[r2SCAN+rVV10] SrHfO3 crystallized in a perovskite lattice, (001)-oriented film under +3% biaxial strain, Pnma phase (remark: not checked against measurements): mean bond distance around Sr = 2.750 Å, minimum bond length around Sr = 2.558 Å, effective coordination number (ECN) of strontium = 8.5, maximum Sr displacement from the ideal position = 0.12 Å, mean bond distance around Hf = 2.099 Å, minimum bond length around Hf = 2.054 Å
[transition-state theory on HSE06-D3(BJ)//r2SCAN+rVV10] Si(100)-(2×1), with one H on each dimer atom, reaction Si-H* + MgCp2 → Si-Mg(C5H5)* + CpH (ligand exchange on a hydrogen-ended surface), 1.18 nm² cell (remark: not checked against measurements): log10 of the surface reaction rate constant in s⁻¹, starting from the adsorbed state, at 100 °C = -4.1, log10 of the surface reaction rate constant in s⁻¹, starting from the adsorbed state, at 200 °C = -0.5, log10 of the surface reaction rate constant in s⁻¹, starting from the adsorbed state, at 300 °C = 1.9, log10 of the surface reaction rate constant in s⁻¹, starting from the adsorbed state, at 400 °C = 3.5
[rev-vdW-DF2 on r2SCAN+rVV10 geometries] Y single atom on defective free-standing 1H-WS2 monolayer with a seven-atom vacancy (1 W + its 6 S neighbours) (remark: the same calculation in r2SCAN+rVV10 missed its lab check; the empty opening is metastable): −ΔE_ads at the most stable site, relative to the free atom = 8.01 eV, relative energy of the permeation transition state (reference: isolated atom) = -7.64 eV, energy at the global minimum site vs. adatom on the pristine sheet = -6.09 eV, transition-state energy for passing through the sheet, relative to an adatom on the pristine sheet = -5.71 eV
[PBE0-D3(BJ)//ωB97X-D3(BJ)] gas-phase reaction e + SiH(SiH3)2 → Si(SiH3)2 + H⁺ + 2e (remark: not checked against measurements): thermochemical reaction threshold ΔE(0 K) = 16.77 eV
[hybrid DFT (HSE06)] Ni16La7 in #121, cell and coordinates from the r²SCAN meta-GGA: average Fermi velocity = 2.63 ×10⁵ m/s
[r2SCAN molecular dynamics] clean (111) surface of platinum, one impact of a neutral 4 eV Xe atom, θ_i = 45° from the normal, impact parameters b_1 = 1.40 Å and b_2 = 1.12 Å (both top-layer Pt), T_s = 0 K, depth = 0 at the topmost host atom, negative above (remark: one trajectory, not a mean): substrate kinetic energy E_k at 160.8 fs = 0.39 eV, substrate kinetic energy E_k at 172.8 fs = 0.56 eV, substrate kinetic energy E_k at 244.8 fs = 0.46 eV, substrate kinetic energy E_k at 316.8 fs = 0.50 eV, substrate kinetic energy E_k at 352.8 fs = 0.75 eV, substrate kinetic energy E_k at 424.8 fs = 0.80 eV
[r2SCAN+rVV10//rev-vdW-DF2] RuO4(ads) → RuO3(ads) + O(ads) on Al-terminated RuAl(100) (remark: this method puts whole depositions too far uphill; the surface itself rearranges): ΔE of reaction with adsorbates at infinite separation = -0.05 eV
[ωB97X-D3(BJ)] gaseous Ta(CF3)F4⁻, doublet, anion of: tetrafluoro(trifluoromethyl)tantalum: distance between Ta and C = 2.251 Å, distance from central Ta to ligand F = 1.935 Å, C-Ta-F bond angle (min.) = 84 °, largest carbon–tantalum–fluorine bond angle = 119 °, minimum bond angle θ(F–Ta–F) = 85 °, maximum F–Ta–F valence angle = 160 °
[harmonic transition-state theory on r2SCAN+rVV10//rev-vdW-DF2] decomposition of surface-bound Ru(CH2CHCHCH2) to surface-bound Ru(CH2CHCHCH) and hydrogen adatom on Ru(0001) (remark: the same calculation in rev-vdW-DF2 missed its lab check on barriers): log₁₀ of the forward rate constant k_f (s⁻¹) at 200 °C = 10.4, log₁₀ of the forward rate constant k_f (s⁻¹) at 300 °C = 10.8, log₁₀ of the forward rate constant k_f (s⁻¹) at 400 °C = 11.2, log10 of the backward rate constant in site⁻¹ s⁻¹ at 300 °C and unit coverages = 7.2
[r2SCAN-D4//ωB97X-D3(BJ)] gas-phase dissociative electron attachment e⁻ + Zr(MeCp)(OMe) → Zr(MeCp)⁻ + OCH3 (remark: not checked against measurements): thermochemical reaction threshold ΔE(0 K) = 4.33 eV
[HSE06 ΔSCF on r2SCAN+rVV10 geometries] bare β-Si3N4(0001), Cl atom (in Cl3Hf; bonded to Hf, and to Si of the surface; one of 3 alike) of the adsorbed product of the step HfCl4 → HfCl3* + Cl*, coverage 0.67 per nm² (remark: not checked against measurements; the surface is metastable, as it has a lower form; the product may have lower forms): ΔE_B(Cl 2p3/2) relative to Hf-bonded Cl in HfCl4 gas = -0.13 eV
[ωB97M-V/C-PCM//B3LYP-D4] the aqueous reaction H2O2 + GeH(GeH3)3 → H2O + GeH(GeH3)2(OGeH3), undissociated molecules at 1 mol/L in pure water, no explicit solvent (remark: checked against only a few measurements): Gibbs free energy of reaction at 25 °C = -328.4 kJ mol⁻¹
[ωB97X-D3(BJ)] gaseous HfCl3(OtBu)⁺, doublet, cation of: (tert-butoxo)trichlorohafnium: Hf Hirshfeld charge = 0.77 e, charge on each chlorine atom by Hirshfeld partitioning = -0.11 e, Hirshfeld charge on the tert-butoxide ligand = 0.57 e, Hf Hirshfeld spin population = 0.02, unpaired spin population on each chlorine from Hirshfeld analysis = 0.00, Hirshfeld-integrated spin density ρ_s on the tert-butoxide group = 0.96
[PBE0-D3(BJ)//ωB97X-D3(BJ)] process e⁻ + Si(OH)4 → Si(OH)3 + OH⁻ (dissociative attachment, gas phase) (remark: not checked against measurements): thermochemical reaction threshold ΔE(0 K) = 4.04 eV
[transition-state theory on HSE06-D3(BJ)//r2SCAN+rVV10] amorphous InGaZnO4 with 6.9 OH per 100 Å² of surface, reaction OH* + BuSH → SBu* + H2O (BuSH = butanethiol), supercell area 1.16 nm², p_gas = 10 Pa (remark: r2SCAN+rVV10 missed its lab check on sticking probabilities; one patch of a glass that a learned potential made; the slab has a lower form): log10 of the net rate per site in s⁻¹ at 150 °C, for this reaction in the absence of competing ones = 4.4, log10 of the net rate per site in s⁻¹ at 250 °C, for this reaction in the absence of competing ones = 4.3, log10 of the net rate per site in s⁻¹ at 350 °C, for this reaction in the absence of competing ones = 3.8, log10 of the net rate per site in s⁻¹ at 450 °C, for this reaction in the absence of competing ones = 3.3
[hybrid DFT (HSE06)] zinc blende SiGe, substitutional iridium impurity at the silicon site (Ir_Si), ordered alloy, lowest-energy configuration for each charge state (remark: the same atoms are lower as another defect; the spin is unsure; not checked against measurements): relaxation volume in charge state -1 with the Fermi level at the valence band maximum = -1.2 Å³, relaxation volume in charge state -1 with the Fermi level at the conduction band minimum = 1.7 Å³, (dE_f/dε_∥)_min over orientations, (001) biaxial strain, tension positive, q = -1, E_F = E_VBM = -73 meV/%, maximum dE_f/dε over defect orientations for biaxial tensile strain in the (001) plane, q = -1, E_F at the VBM = 48 meV/%, strain derivative of the defect formation energy for uniaxial stress along [110] (tensile strain positive), charge state -1, E_F at the VBM, minimum over defect orientations = -119 meV/%, max. dE_f/dε over orientations (uniaxial stress ∥ [110], tensile ε > 0, q = -1, E_F = E_VBM) = 49 meV/%
[RPBE] Cu/Mo(110) (single adatom, 3% biaxial compression) (remark: not checked against measurements): activation energy for adatom hopping along the easiest direction = 0.198 eV
[B2GP-PLYP-D3(BJ)//ωB97X-D3(BJ)] gas-phase dissociative electron attachment e⁻ + TiF2(NMe2) → TiF2 + NMe2⁻ (remark: not checked against measurements): thermochemical reaction threshold ΔE(0 K) = 3.25 eV
[G0W0@r2SCAN + r2SCAN relaxation energies] HfO2 in #29, substitutional carbon impurity at the hafnium site (C_Hf) (remark: the host's gap may be too narrow; the carriers probably lie mostly on the host's atoms; not converged with the cell's size; not checked against measurements): E(0/2−) - E_VBM = 4.31 eV
[HSE06 on r2SCAN+rVV10 geometries] rock salt GaN with Zn on 8.33% of the cation sites and Hf on 8.33% of the cation sites, stress-free, one quasi-random Ga40Zn4Hf4N48 cell (remark: this method missed its lab check): theoretical band gap (counting any defect levels) = 2.13 eV
[r2SCAN+rVV10] NiCp2 adsorbed on α-cristobalite SiO2(101) with 2.4 OSiMe3 and 2.4 OH per nm², molecular adsorption, coverage 0.61 nm⁻² (remark: one of several forms of this termination; at best metastable, as a reacted form is lower in r2SCAN+rVV10): adsorbate net charge from Bader analysis = 0.00 e, change in vacuum level on adsorption = -0.03 eV, adsorbate spin magnetic moment from Hirshfeld partitioning (absolute value) = 1.96 μB
[a mean-field microkinetic model on r2SCAN+rVV10//rev-vdW-DF2 (worse than guessing on published processes)] thermal ALD of CoAl on Al/Co-terminated CoAl(110) from Co(iPr-amd)2, then AlI3, then H2, doses: 10 Pa for 2 s then 100 Pa for 10 s then 100 Pa for 10 s, with 5 s purges, iPr-amd: N,N'-diisopropylacetamidinate (remark: this model missed its lab check; the precursor already loosens a ligand as it lands; the model has no sink for the precursor's carbon, so any that stays limits growth; the precursor may be bound too weakly, as this method favours another spin; the slab's lower magnetic state isn't used; self-limited growth, off the film's composition, with solid AlN favoured; not yet steady): net Al growth per cycle at 400 °C = 0.21 atoms/nm², net Co growth per cycle at 400 °C = 0.31 atoms/nm²
[TASK] Nb3Be2 in P4/mbm (remark: not checked against measurements): A_FS (sum of spin-up and spin-down) = 32.4 Å⁻², average Fermi velocity = 4.14 ×10⁵ m/s, DOS at E_F = 0.764 states/(eV atom)
[DFT (LDA)] HfO2 (polar orthorhombic Pca2₁) doped with Al on 6.25% of the cation sublattice and charge-balanced by vacancies on 1.56% of O sites, (001)-oriented film at -3% epitaxial strain, biaxial, one Hf30Al2O63 special quasirandom structure, uniform switching through the Pbcm phase, oxygen ions passing through the cation planes (remark: the same calculation in r2SCAN+rVV10 missed its lab check; real films switch at far lower fields): intrinsic coercive field from max. dE/dP along the path, forward switching = 17.4 MV/cm, homogeneous-switching coercive field from the path's steepest slope, backward = 14.3 MV/cm
[PBE0-D3(BJ)//ωB97X-D3(BJ)] gas-phase dissociation BCl3(NHMe2) → BCl3 + HNMe2 (remark: not checked against measurements): bond dissociation energy at 0 K = 1.36 eV
[B2GP-PLYP-D3(BJ)//ωB97X-D3(BJ)] the gas-phase dissociative ionization e⁻ + Zr(vinyl)Cl3 → ZrCl3⁺ + C2H3 + 2 e⁻ (remark: not checked against measurements): thermochemical reaction threshold ΔE(0 K) = 11.29 eV
[DFT-PBEsol] planar-constrained hexagonal h-Al0.67Sc0.33N with 12.5% of the cations replaced by In, cell and ions relaxed to zero stress, single Al26Sc16In6N48 SQS cell (remark: not checked against measurements): energy difference from the wurtzite phase, E − E_wurtzite = 78.4 meV per formula unit
[DFT-PBEsol] Si-substituted Hf0.5Zr0.5O2 with the tetragonal P42/nmc structure and an Si cation fraction of 6.25%, Hf15Zr15Si2O64 SQS supercell, one configuration, matched to the polar phase's (001) plane at -2% biaxial strain, own lowest-energy orientation (remark: not checked against measurements; the tetragonal cell is distorted, and is tetragonal only on average): min(a_pc, b_pc, c_pc) = 4.918 Å, intermediate pseudocubic lattice parameter = 5.177 Å, max(a_pc, b_pc, c_pc) = 5.224 Å
[CCSD(T)//ωB97X-D3(BJ)] gas-phase ion-pair formation e⁻ + AlH2Ph → AlH2⁺ + Ph⁻ + e⁻ (remark: not checked against measurements): thermochemical reaction threshold ΔE(0 K) = 9.99 eV
[CCSD(T)//ωB97X-D3(BJ)] F⁻ formation from gaseous TiFCl by electron-induced ion-pair dissociation, leaving TiCl⁺ (remark: not checked against measurements): thermochemical reaction threshold ΔE(0 K) = 10.21 eV
[scalar-relativistic r2SCAN] isolated Ti⁰–Sr⁰ atom pair, most stable electronic state found, E = 0 for the dissociated atoms (remark: not checked against measurements; r2SCAN's free Ti atom has a configuration that isn't the lowest in CCSD(T)): pair potential V(r) at r = 2.6 Å = -0.308 eV
[r2SCAN-D4/SMD//B3LYP-D4] the aqueous cleavage of the Si-O bond of Si(OH)3-OSiH3 (a cluster model of SiO2) by water, 4 further explicit waters, in pure water, associative path (remark: this method missed its lab check; in ωB97M-V/SMD it lies below a neighboring minimum, so is no barrier from that side): G(TS2) − G(separated reactants) for H transfer at 25 °C = 68.1 kJ mol⁻¹, relative Gibbs energy of TS3 (Si-O scission, 25 °C, separated reactants = 0) = 67.5 kJ mol⁻¹